Computed values

formula; system; theory; remark; result
HF-mediated Si–O bond scission in the SiO₂ model cluster Si(OH)F₂-OSi(OH)₃ in water; extra explicit waters: 3, etchant: 1 M, mechanism: associative, path: alternative to the lowest found; ωB97M-V/SMD//B3LYP-D4; this method missed its lab check; Gibbs free energy barrier at 25 °C (largest rise from the reactants or any preceding minimum) 37.2 kJ/mol
the gas-phase protolysis Pt(CH2CHCH2)2 + N2H4 → Pt(CH2CHCH2)(NH2NH) + CH3CHCH2; -; ωB97M-V//ωB97X-D3(BJ); this method missed its lab check on activation energies; 298 K activation enthalpy for the singlet channel measured from the separated-reactant asymptote 62.5 kJ/mol